Simulation summary

Calculations on TiTa3O6 (P6322) with r2SCAN+U (remark: the magnetic order is undecided) yield a highest magnetic moment on any atom of 0.78 μ_B, a saturation magnetization of 0.10 T and an energy of the lowest non-ferromagnetic order relative to the ferromagnetic state of 0.4 meV per magnetic atom.
Calculations on triclinic Cs2Na2Tc2O3(PO4)2 (P-1) with HSE06 yield a highest magnetic moment on any atom of 1.52 μ_B, a saturation magnetization of 0.00 T and an energy of the lowest non-ferromagnetic order relative to the ferromagnetic state of -182 meV per magnetic atom.
With r2SCAN+U, we obtain for monoclinic FeVO2(OH)2 (Pm) a highest magnetic moment on any atom of 3.94 μ_B, a saturation magnetization of 0.53 T and an energy of the lowest non-ferromagnetic order relative to the ferromagnetic state of -118 meV per magnetic atom.
Calculations on tetragonal barium manganese chromium fluoride (BaMn2Cr2F12) (P-4m2) with r2SCAN yield a highest magnetic moment on any atom of 4.11 μ_B, a saturation magnetization of 0.72 T and an energy of the lowest non-ferromagnetic order relative to the ferromagnetic state of 2.5 meV per magnetic atom.
Calculations on Ti2FeNi (Fm-3m) with r2SCAN yield a highest magnetic moment on any atom of 1.59 μ_B, a saturation magnetization of 0.23 T, an unsigned degree of spin polarisation at EF of 22 % and an energy of the lowest non-ferromagnetic order relative to the ferromagnetic state of 15 meV per magnetic atom.
With r2SCAN+rVV10, we obtain for Fe5AsN4 (I-4) a highest magnetic moment on any atom of 3.03 μ_B, a saturation magnetization of 0.00 T, an unsigned degree of spin polarisation at EF of 0.00 % and an energy of the lowest non-ferromagnetic order relative to the ferromagnetic state of -196 meV per magnetic atom.
Calculations on cubic barium molybdenum oxide (BaMoO3) (Pn-3) with r2SCAN yield a highest magnetic moment on any atom of 0.38 μ_B, a saturation magnetization of 0.12 T, an unsigned degree of spin polarisation at EF of 8 % and an energy of the lowest non-ferromagnetic order relative to the ferromagnetic state of 5 meV per magnetic atom.
Measurements on NiFe2O4 (inverse spinel, Fd-3m) find an ordered moment of 4.73 μB (for Fe, octahedral B site, neutron diffraction). Measurements on NiFe2O4 (spinel, Fd-3m) find a saturation magnetisation of 0.339 T (298 K). With r2SCAN+U, we obtain for monoclinic diiron nickel tetraoxide (C2/m) a highest magnetic moment on any atom of 3.96 μ_B, a saturation magnetization of 0.32 T and an energy of the lowest non-ferromagnetic order relative to the ferromagnetic state of -185 meV per magnetic atom.
Calculations on trigonal gallium tin oxide (Ga2Sn2O3) (P-3) with r2SCAN+rVV10 (remark: the magnetic order is undecided) yield a highest magnetic moment on any atom of 0.16 μ_B, a saturation magnetization of 0.01 T and an unsigned degree of spin polarisation at EF of 2 %.
Calculations on monoclinic lanthanum cobalt aluminum oxide (LaCo2AlO5) (P21/c) with r2SCAN+U (remark: the magnetic order is undecided) yield a highest magnetic moment on any atom of 2.62 μ_B, a saturation magnetization of 0.00 T and an energy of the lowest non-ferromagnetic order relative to the ferromagnetic state of -21 meV per magnetic atom.
Calculations on monoclinic nickel vanadium oxide (Ni3VO5) (P21/m) with r2SCAN+U yield a highest magnetic moment on any atom of 1.70 μ_B, a saturation magnetization of 0.39 T and an energy of the lowest non-ferromagnetic order relative to the ferromagnetic state of -55 meV per magnetic atom.
As measured, Ni0.6Co0.4 (alloy, fcc, Fm-3m) has a saturation magnetisation of 1.16 T. With r2SCAN, we obtain for Co2Ni3 (I4/mmm) a highest magnetic moment on any atom of 2.01 μ_B, a saturation magnetization of 1.29 T, an unsigned degree of spin polarisation at EF of 63 % and an energy of the lowest non-ferromagnetic order relative to the ferromagnetic state of 33 meV per magnetic atom.